1. bare α-Al2O3(0001) slab, ordered monolayer of the carboxylic acid C19H38O2 (R-COOH → RCOO* + H*, R = octadecyl, H* on a surface anion), 5.11 molecules per nm², 1 per cell: BEEF-vdW on rev-vdW-DF2 geometries (remark: not checked against measurements) reaction energy per molecule relative to the uncoated surface and gas-phase molecules (negative = favorable) -3.01 eV
2. unsupported 5-cation-layer (111) slab cleaved from ferroelectric o-HfO2 (Pca21), polar axis c, bare: r²SCAN+rVV10 (remark: not checked against measurements) average Bader charge per cation in cation layer 1 from the P+ surface 2.63 e, average Bader charge per cation in cation layer 2 from the P+ surface 2.66 e, average Bader charge per cation in cation layer 3 from the P+ surface 2.66 e, average Bader charge per cation in cation layer 4 from the P+ surface 2.67 e, average Bader charge per cation in cation layer 5 from the P+ surface 2.64 e
3. conversion of the ring species cyclo[C(CHCH3)CHCHCHCH]* to cyclo[C(CHCH2)CHCHCHCH]* with release of H* onto Ir(111): RPBE//rev-vdW-DF2 Ea from the adsorbed reactant 0.87 eV, transition-state energy relative to the gas-phase reactant -0.80 eV
4. surface reaction SiH2Cl2_ads → SiH2Cl_ads + Cl_ads on single-crystal Mo(110): RPBE//rev-vdW-DF2 (remark: it probably has a faster way to split) Ea from the adsorbed reactant 0.02 eV, transition-state energy relative to the gas-phase reactant -1.64 eV
5. hydroxylated monoclinic ZrO2(-111), with 4.5 bridging OH per nm², band of the O-H stretch of OH bonded to Hf and Zr (one mode per cell) at the reacting site after the step O-H* + HfCl4 → O-HfCl3* + HCl, 1.3 nm² cell: DFT (PBEsol) (remark: such values missed their lab check in r2SCAN+rVV10; the product may have lower forms) vibrational frequency in the harmonic approximation 3676 cm⁻¹
6. Zr5Ge3 (space group P63/mcm), r2SCAN structure: LAK + Boltzmann transport with a constant mean free path (remark: the same calculation in r2SCAN missed its lab check) single-band carrier concentration at 295 K from the absolute value of the mean RH 3.16 ×10²² cm⁻³, Hall mobility at 295 K normalized to a 1 nm mean free path 0.757 cm²/Vs
7. otherwise hydrogen-covered silicon (001)-(2×1) surface with SB steps in the rebonded configuration, reaction SiH3CH3(g) → SiH2CH3* + H* (dissociative adsorption) at the two atoms of the upper terrace's last dimer (bare Si and bare Si), 4.73 nm² cell: HSE06-D3(BJ)//r²SCAN+rVV10 (remark: not checked against measurements) ΔE_ads before reaction (negative if bound) -0.42 eV, reaction energy with the separated reactants as the zero of energy, to the product -2.39 eV
8. amorphous 2:2:1 indium-gallium-zinc oxide, O atom (bonded to 1 In, 1 Ga and 2 Zn; 3.93 Å from the defect) at interstitial H (charge -1; as H on metal; nearest metals Zn at 1.6 Å, In at 2.3 Å, In at 2.6 Å, Ga at 3.4 Å and In at 3.6 Å): r2SCAN meta-GGA (remark: such values missed their lab check; a learned potential made the glass; usually not the lowest form at this charge) C_Q(¹⁷O) -3.61 MHz, EFG asymmetry parameter η 0.17
9. vacancy-compensated Ga-doped Pca2₁ ZrO2, Ga on 6.25% of cation sites and vacancies on 1.56% of O sites, (111) film at 0% biaxial strain, one quasi-random Zr30Ga2O63 cell, single domain, axis 1 the long one and 3 along the polarization as counted from fluorite: r²SCAN+rVV10 (remark: not checked against measurements) second-order elastic constant C44 71 GPa, second-order elastic constant C55 61 GPa, second-order elastic constant C66 98 GPa
10. clean (0001) surface of ruthenium, reaction Ru(chd)(CO)3 → C9H7O3Ru* + H* (by C-H scission; Ru(chd)(CO)3 = tricarbonyl(1,3-cyclohexadiene)ruthenium) at a full inhibitor layer of acetylacetone (enol) (bound by Hacac → C5H7O2* + ½ H2; 2.5 per nm²), 1.57 nm² cell, gas at 10 Pa: transition-state theory on rev-vdW-DF2//r²SCAN+rVV10 (remark: not checked against measurements; assumes that the H is carried off; the inhibitors move aside, over an unknown barrier; with estimated vibrations) log10 of the net rate per site in s⁻¹ at 150 °C, ignoring competing reactions -12.7, log10 of the net rate per site in s⁻¹ at 250 °C, ignoring competing reactions -11.0, log10 of the net rate per site in s⁻¹ at 350 °C, ignoring competing reactions -9.9
11. P substituting for Si at the coincidence interface of tetragonal MoSi2(110) with Si-terminated 3C-SiC(111), one solute atom per 0.71 nm², matched at 4:9 surface cells, rotated by 0.1°, SiC strained by -2% and -2.3%: r2SCAN meta-GGA (remark: not checked against measurements; an idealized interface, with no sites tried inside the SiC; includes a transfer of charge that parted faces wouldn't have) segregation energy at the SiC fracture surface relative to substitutional solute in bulk MoSi2 (negative if favourable) -1.43 eV
12. vacancy-compensated Er-doped Pca2₁ Hf0.5Zr0.5O2, Er on 6.25% of cation sites and vacancies on 1.56% of O sites, (001) film at 0% biaxial strain, one quasi-random Hf15Zr15Er2O63 cell: r²SCAN+rVV10 Er effective coordination number 6.4, average bond length of Er 2.248 Å, Hf effective coordination number 6.7, average bond length of Hf 2.131 Å, Zr effective coordination number 6.6, average bond length of Zr 2.142 Å
13. amorphous 3:1:2 indium-gallium-zinc oxide, O atom (bonded to 2 In, 1 Ga and 1 Zn; 3.61 Å from the defect) at interstitial H (charge -1; as H on metal; nearest metals In at 1.7 Å, Ga at 1.9 Å, Zn at 2.9 Å, Ga at 3.0 Å and Ga at 3.2 Å): HSE06 on r²SCAN geometries (remark: such values missed their lab check; a learned potential made the glass; usually not the lowest form at this charge) C_Q(¹⁷O) 3.21 MHz
14. freestanding rutile-type TiO2 (P42/mnm) nanosheet with (101) faces and a thickness of 6 cation layers, 2×1 cell, with 2 × (O replaced by 2 F) on each face per 50 Å² cell: r²SCAN+rVV10 (remark: not checked against measurements) average Bader charge per cation in cation layer 1 from each surface, both sides averaged 2.35 e, average Bader charge per cation in cation layer 2 from each surface, both sides averaged 2.36 e, average Bader charge per cation in cation layer 3 from each surface, both sides averaged 2.37 e
15. hexagonal Zr4Al3 (space group P6/mmm), stoichiometric crystal: RPBE + transition-state theory with r²SCAN vibrations (remark: the same calculation in r2SCAN missed its lab check on diffusion in compounds; leaves out a mechanism that could be faster; a lower path may exist) activation energy for net-transport (non-tracer) diffusion of Al in the basal plane at 300 °C 2.93 eV, log10 D of Al (D in cm²/s, net transport, not tracer) at 100 °C, perpendicular to the c axis -40.9, log10 D of Al (D in cm²/s, net transport, not tracer) at 300 °C, perpendicular to the c axis -27.1, log10 D of Al (D in cm²/s, net transport, not tracer) at 400 °C, perpendicular to the c axis -23.3
16. amorphous InGaZnO4 of low density (5.53 g/cm³), Ga atom (bonded to 4 O at 1.82 to 1.86 Å), defect-free, quenched sample 2: HSE06 on r²SCAN geometries (remark: such values missed their lab check; a learned potential made the glass; the sign means little, as η is near 1) gallium-71 quadrupolar coupling C_Q -13.1 MHz